Computed values

Compound  Symmetry  System  Functional  Result  experiment
Sr3Ti4F18  P-1  -  r2SCAN meta-GGA  crystallographic density D_x 3.56 g/cm³; decomposition energy (negative if stable) 74 meV atom⁻¹; cohesive energy of the solid 5.40 eV/atom  -
Al3VO6  Pc  -  DFT (PBE)  crystallographic density D_x 4.13 g/cm³; decomposition energy (negative if stable) 57 meV atom⁻¹; cohesive energy of the solid 6.19 eV/atom; DOS at the Fermi level 0.27 per eV per atom  -
FeCoNiGe  Pmn21  -  r2SCAN meta-GGA  crystallographic density D_x 8.74 g/cm³; decomposition energy (negative if stable) 124 meV atom⁻¹; cohesive energy of the solid 4.60 eV/atom; DOS at the Fermi level 0.41 per eV per atom  -
Sc2Co2Pb  P4/mbm  without spin polarization  r2SCAN meta-GGA  crystallographic density D_x 8.00 g/cm³; cohesive energy of the solid 4.19 eV/atom; DOS at the Fermi level 0.86 per eV per atom  -
rhombohedral BiAlO3  R3c  -  r²SCAN+rVV10  crystallographic density D_x 8.58 g/cm³; decomposition energy (negative if stable) 30 meV atom⁻¹; cohesive energy of the solid 5.31 eV/atom  density = 8.201 g/cm³ (perovskite, from unit-cell volume)
Ca4MnO5  I4/m  -  r²SCAN+U  crystallographic density D_x 3.72 g/cm³; decomposition energy (negative if stable) 16 meV atom⁻¹  -
SbONCl8  P1  -  r²SCAN+D4  crystallographic density D_x 2.39 g/cm³; decomposition energy (negative if stable) 11 meV atom⁻¹  -
WMo5BC3  Amm2  -  r2SCAN meta-GGA  crystallographic density D_x 10.29 g/cm³; decomposition energy (negative if stable) 99 meV atom⁻¹; cohesive energy of the solid 6.64 eV/atom; DOS at the Fermi level 0.39 per eV per atom  -